DFT results

YPdHgGe2 (space group I-4m2) by r2SCAN meta-GGA → formation energy -0.5 eV/atom
AuAg2 (space group C2/m), -2.25% biaxial strain in the (001) plane by r2SCAN+D3(BJ)-ATM → density of states within about 0.2 eV of the Fermi level 0.242 states/eV per atom, energy relative to the unstrained cell 8.705 meV/atom, mean in-plane stress, positive in tension -3.969 GPa
Lu2AsO2 (space group I4/mmm) by SevenNet-l3i5 (machine-learned potential) → volume 17 Å³/atom
Sc5InN6 (space group P2/m) by B3LYP → volume 12 Å³/atom
In3AlZnCdO8 (space group R3m) by DFT (PBEsol) → volume 12 Å³/atom
Ta2CrCu (space group Fm-3m) by HSE06 hybrid DFT → density of states within about 0.2 eV of the Fermi level 0.566 states/eV per atom, mean Fermi velocity 3.904 10⁵ m/s, shear modulus (Hill average) 56.21 GPa, Young's modulus (Hill average) 155.2 GPa, elastic constant C11 289.4 GPa, elastic constant C12 181.1 GPa
CuCsSe (space group Cmcm), ε_[100] = -2.4%, uniaxial by DFT (PBEsol) → lowest optical phonon at the zone centre (negative if imaginary) 22.96 cm⁻¹, mean electronic relative permittivity 4.605, long-wavelength refractive index (mean over directions) 2.146
tellurobismuthite (Bi2Te3), ε_[1-100] = -1.2%, uniaxial by DFT-LDA → calculated smallest direct gap 0.381 eV [experiment: unstrained Bi2Te3 (R-3m): smallest direct gap = 0.18 eV]
GaAuO2 (space group R-3m), at a pressure of 20 GPa by HSE06 hybrid DFT → change in volume -9.007 %
HgKCsSe2 (space group I-4m2) by r2SCAN0 → calculated smallest direct gap 1.669 eV
AuPd2V (space group P4/mmm) by HSE06 hybrid DFT → lowest optical phonon at the zone centre (negative if imaginary) 72.64 cm⁻¹
Cu4ZrLi (space group F-43m) by DFT-LDA → calculated band gap 0.0 eV
Sn3Si2Ge (space group Imm2), -1% equibiaxial strain in (001) by DFT (PBEsol) → lowest optical phonon at the zone centre (negative if imaginary) 55.88 cm⁻¹
BiInNb6 (space group Pm-3) by rev-vdW-DF2 → volume 19 Å³/atom
Ca2BeN2 (space group I4/mmm) by DFT (PBEsol) → highest zone-centre vibration of the computed cell 1208 cm⁻¹
CuAgRuTa (space group Pmmm) by MACE-MPA-0 (machine-learned potential) → volume 15 Å³/atom
GeSi8C (space group R3m), at 8 GPa by r2SCAN meta-GGA → density of states within about 0.2 eV of the Fermi level 0.062 states/eV per atom
Hf2Pd3Ag (space group P4mm) by HSEsol → volume 17 Å³/atom
LaF2I (space group R-3m) by DD-RSH-CAM → calculated smallest direct gap 6.106 eV
InAlTe2 (space group Cc) by HSE06 hybrid DFT → calculated smallest direct gap 0.519 eV
ScZn2 (space group P6/mmm), -1% biaxial strain in the (0001) plane by PET-OMat-S (machine-learned potential) (remark: without LO-TO splitting) → highest zone-center phonon 222 cm-1
Ge2Sn5Si (space group Cmm2), +1.5% biaxial strain in the (001) plane by r2SCAN meta-GGA → lowest optical phonon at the zone centre (negative if imaginary) 45.25 cm⁻¹
Au4Ge4Bi3Sb (space group P3m1) by rev-vdW-DF2 → density of states within about 0.4 eV of the Fermi level 0.462 states/eV per atom
Sc2PBi (space group P63/mmc), at a pressure of 0.5 GPa by HISS → calculated band gap 0.0 eV